Crystal & Symmetry & Theory & Remark & Highest phonon wavenumber at q = 0 (without LO–TO splitting) [cm^-1] \\
\hline
YAlCO & P6$_3$mc, no. 186 & MACE-MPA-0 (machine-learned potential) & without LO-TO splitting & 659 \\
TiRu$_2$Ni$_3$Al$_4$ & P4mm, no. 99 & DFT-PBEsol & without LO-TO splitting & 384 \\
SrRu$_2$SiP & I4mm, no. 107 & PET-MAD-S 1.6 (machine-learned potential) & without LO-TO splitting & 385 \\
Y$_5$PtS$_4$ & I4/mmm, no. 139 & SevenNet-l3i5 (machine-learned potential) & without LO-TO splitting & 292 \\
Hf2NbC3 & I4/mmm & DFT-PBEsol & without LO-TO splitting & 657 \\
Ta$_3$W$_2$Mo & P3m1, no. 156 & DFT-PBEsol & without LO-TO splitting & 230 \\
Ir$_7$Rh$_2$ & P$\bar{3}$1m, no. 162 & PET-MAD-S 1.6 (machine-learned potential) & without LO-TO splitting & 195 \\
V$_5$Ru$_6$Si & Cmmm, no. 65 & DFT-PBEsol & without LO-TO splitting & 360 \\
Cd$_4$ZnS$_4$Te & I$\bar{4}$m2, no. 119 & Stillinger-Weber (force field) & without LO-TO splitting & 428 \\
Nb$_3$MoRu & Cmcm, no. 63 & DFT-PBEsol & without LO-TO splitting & 258 \\
CsSnF$_2$Br & Cm, no. 8 & DFT-PBEsol & without LO-TO splitting & 388 \\
BaFeRhP$_2$ & I$\bar{4}$m2, no. 119 & DFT-PBEsol & without LO-TO splitting & 405 \\
Ti$_2$PdNi$_2$ & P4/mbm, no. 127 & EAM (force field) & without LO-TO splitting & 346 \\
Pt$_3$Cu$_2$ & P$\bar{3}$m1, no. 164 & DFT-PBEsol & without LO-TO splitting & 248 \\
CdZn$_3$Se$_2$Te$_2$ & P3m1, no. 156 & Stillinger-Weber (force field) & without LO-TO splitting & 309 \\
Zr$_3$Fe$_2$Rh & P4/mmm, no. 123 & SevenNet-l3i5 (machine-learned potential) & without LO-TO splitting & 218 \\
MnSi$_2$ & I4/mmm, no. 139 & DFT-PBEsol & without LO-TO splitting & 502 \\
MgSeO$_4$ & I$\bar{4}$, no. 82 & DFT-PBEsol & without LO-TO splitting & 886 \\
Sc$_3$GaO & P6$_3$/mmc, no. 194 & SevenNet-l3i5 (machine-learned potential) & without LO-TO splitting & 445 \\
WCrFeAl & F-43m & DFT-PBEsol & without LO-TO splitting & 355 \\
SnGe$_4$S$_2$Se$_3$ & R3m, no. 160 & DFT-PBEsol & without LO-TO splitting & 246 \\
WMoSi$_2$C$_4$ & P3m1, no. 156 & DFT-PBEsol & without LO-TO splitting & 817 \\
Mg$_4$NiCu & P4/mcc, no. 124 & MACE-MPA-0 (machine-learned potential) & without LO-TO splitting & 263 \\
Ga$_3$NPSb & Imm2, no. 44 & PET-MAD-S 1.6 (machine-learned potential) & without LO-TO splitting & 464 \\
MgY$_2$GeO$_6$ & R$\bar{3}$, no. 148 & SevenNet-0 (machine-learned potential) & without LO-TO splitting & 669 \\
InSnBr$_3$ & R$\bar{3}$, no. 148 & MACE-MPA-0 (machine-learned potential) & without LO-TO splitting & 152 \\
La4CoBi2 & I4/mmm & DFT-PBEsol & without LO-TO splitting & 136 \\
NiAl$_{12}$ & Im$\bar{3}$, no. 204 & DFT-PBEsol & without LO-TO splitting & 334 \\
Hf$_6$In$_2$N & P$\bar{3}$m1, no. 164 & DFT-PBEsol & without LO-TO splitting & 493 \\
MgPd7Sb2As2 & C2/m & PET-MAD-S 1.6 (machine-learned potential) & without LO-TO splitting & 273 \\
Ca4Pt3 & R-3m & MACE-MPA-0 (machine-learned potential) & without LO-TO splitting & 216 \\
NbTi$_2$Sn$_2$S$_{10}$ & C2/m, no. 12 & rVV10 & without LO-TO splitting & 356 \\